Calculated properties

spinel Ga₂MgO₄ (#227) was studied in DFT (r2SCAN), where its vibrational free energy (50 K) equals 73 meV/atom, its vibrational free energy (100 K) equals 72 meV/atom, its vibrational free energy (200 K) equals 66 meV/atom, its vibrational free energy (298 K) equals 53 meV/atom, its vibrational free energy (600 K) equals -21 meV/atom and its vibrational free energy (1000 K) equals -174 meV/atom.
NbP₂O₇ (#4) (at a temperature of 300 K) was studied in DFT (r2SCAN), where its lattice thermal conductivity within one 100 nm grain (a) equals 2.3 W/(m K), its lattice thermal conductivity within one 100 nm grain (b) equals 1.7 W/(m K) and its lattice thermal conductivity within one 100 nm grain (c) equals 2.0 W/(m K).
Within hybrid DFT (HSE06), IrAsTe (P213) is found to have an electronic permittivity of 15.6, a refractive index of 3.94, a birefringence of 0.000, a reflectance below the gap of 0.355 and an electronic polarisability of 11.8 Å³ per formula unit.
MoMgO₄ (#63) (at a temperature of 600 K) was studied in DFT (r2SCAN), where its lattice thermal conductivity within one 100 nm grain (a) equals 4.0 W/(m K), its lattice thermal conductivity within one 100 nm grain (b) equals 3.0 W/(m K) and its lattice thermal conductivity within one 100 nm grain (c) equals 3.0 W/(m K).